{"formula": "GaAl₄P₃As₂", "sg": "#8", "xc": "TASK", "theoretical lowest direct bandgap [eV]": 2.128}
{"formula": "NbIr", "sg": "P4/mmm", "xc": "mBEEF", "DOS within ~0.4 eV of EF [states/eV per atom]": 0.797}
{"formula": "Ta3Al2", "sg": "P4/mbm", "case": "(100) surface, 6.9 Å film", "xc": "WC", "remark": "doubtful: it includes the strain energy of another functional's geometry", "surface energy [J m⁻²]": 2.83}
{"formula": "ScLaC", "sg": "#59", "case": "neutral Sc self-interstitial (Scᵢ), 36-site supercell", "xc": "HSE", "DOS within ~0.4 eV of EF [states/eV per atom]": 0.553}
{"formula": "B20 RuGe", "case": "Sn substituting for Ru (Sn_Ru), site fraction 1/16", "xc": "DFT-LDA", "net magnetic moment of the simulation cell (spin only) [Bohr magnetons]": 0.055, "largest single-site spin moment (m_max) [Bohr magnetons]": 0.006}
{"formula": "CdRb₂F₂Cl₂", "case": "thin film exposing the (100) face, film thickness ~9 Å, plane indexed on the ordered lattice, Hg replacing the outermost Cd atoms", "xc": "r²SCAN", "EA [eV]": 2.47}
{"formula": "NbAgCs₂S₄", "sg": "#70", "case": "(010)-oriented surface, 10.6 Å thin film", "xc": "GGA-PBEsol", "EA [eV]": 3.25}
{"formula": "Cu₃PdLa₂Ge₄", "sg": "#115", "case": "neutral Ge-site vacancy (V_Ge) (site 2 of 3), 30-atom simulation cell, with respect to the elemental phases", "xc": "r²SCAN", "E_f [eV]": 1.08}
{"formula": "SnTi₂Ba₃O₉", "sg": "#164", "case": "neutral O-site vacancy (V_O) (next to 1 Sn and 1 Ti), 30-site supercell", "xc": "DD-r²SCANH", "theoretical widest gap in the density of states around EF [eV]": 2.914, "theoretical ε(lowest unoccupied) − ε(highest occupied) [eV]": 2.914}
{"formula": "Fe4CoPt3", "sg": "I4/mmm", "case": "(100) surface, 9.4 Å film", "xc": "GGA-PBEsol", "surface energy [J m⁻²]": 2.57}
{"formula": "niobium gallium carbide", "sg": "#160", "case": "neutral Ga-site vacancy (V_Ga), 28-site supercell", "xc": "r²SCAN", "DOS within ~0.4 eV of EF [states/eV per atom]": 0.419}
{"formula": "VZr₂NaF₁₁", "sg": "#12", "xc": "GGA-PBEsol", "largest single-site spin moment (m_max) [Bohr magnetons]": 2.280}
{"formula": "Pb5CdSe3Te3", "sg": "P1", "case": "Sb substituting for Te (next to 1 Cd and 5 Pb), 1 in 6", "xc": "GGA-PBEsol", "theoretical widest gap in the density of states around EF [eV]": 0.382, "theoretical ε(lowest unoccupied) − ε(highest occupied) [eV]": 0.000}
{"formula": "InGa2AlP4", "sg": "Pmm2", "case": "Mg substituting for In, 1 in 4", "xc": "GGA-PBEsol", "theoretical widest gap in the density of states around EF [eV]": 1.353, "theoretical ε(lowest unoccupied) − ε(highest occupied) [eV]": 0.000}
{"formula": "Li₅NBr₂", "sg": "#71", "case": "Te substituting for Br (Te_Br), site fraction 1/8", "xc": "DFT-LDA", "theoretical widest gap in the density of states around EF [eV]": 2.003, "theoretical ε(lowest unoccupied) − ε(highest occupied) [eV]": 0.031}
{"formula": "Al₂GaPAs₂", "sg": "#71", "case": "(100)-oriented surface, 3.6 Å thin film", "xc": "r²SCAN", "ionization potential (IP) [eV]": 5.07}
{"formula": "Al₂In₃N₅", "sg": "#166", "case": "neutral In-site vacancy (V_In) (site 1 of 2), 40-atom simulation cell, with respect to the elemental phases", "xc": "SevenNet-0+D3(BJ) (machine-learned potential)", "E_f [eV]": 1.54}
{"formula": "indium(I) selenide", "sg": "#194", "case": "(0001)-oriented surface, 5.6 Å thin film", "xc": "r²SCAN+SOC", "EA [eV]": 3.65}
{"formula": "Ti₂CoGe₂", "sg": "#127", "xc": "PET-OMat-S (machine-learned potential)", "bulk modulus [GPa]": 146}
{"formula": "AgNiRu₂", "sg": "#65", "case": "Ir substituting for Ru (Ir_Ru), site fraction 1/18", "xc": "SG4", "remark": "doubtful: it includes the strain energy of another functional's geometry", "substitution energy [eV]": -0.20}
{"formula": "Hg₃S₂F₂", "sg": "#199", "case": "O substituting for F (O_F), 6.25% O-doped", "xc": "PBEsol+D3", "net magnetic moment of the simulation cell (spin only) [Bohr magnetons]": 1, "largest single-site spin moment (m_max) [Bohr magnetons]": 0.484}
{"formula": "MgBa₂O₃", "sg": "#15", "case": "(001)-oriented surface, 6.2 Å thin film", "xc": "WC", "EA [eV]": 0.74}
{"formula": "NiCoZr₂", "sg": "#11", "case": "(010)-oriented surface, 8.0 Å thin film", "xc": "HISS", "work function Φ [eV]": 3.97}
{"formula": "Sn₃ZrO₈", "sg": "#71", "xc": "r²SCAN", "ΔHf [eV per atom]": -2.34}